First-principles data

At the HSE06 ΔSCF on r2SCAN+rVV10 geometries level, a Si atom (in Cl5H5HfN3Si2; bonded to 2 N, 2 Cl and Si) of the adsorbed product of the step Hf-N-H* + Si2Cl6 → Hf-N-Si(SiCl3)Cl2* + HCl (earlier: HfCl4 binds at N-H and loses Cl as HCl, then NH3 replaces the grafted group's Cl with NH2, releasing HCl (three times); SiCl3 = trichlorosilyl) on β-Si3N4 (0001) facet functionalized with NH2 at 6.0/nm² and NH at 6.0/nm² (adsorbate coverage of 0.67 per nm²) (remark: its lab check passed, but had no case like this; the product may have lower forms) shows a Si 2p3/2 binding energy (referenced to the vacuum level of the adsorbate-free surface, calibrated to one measured line) of 105.01 eV and a ΔBE(Si 2p3/2) vs. the substrate peak of 0.34 eV.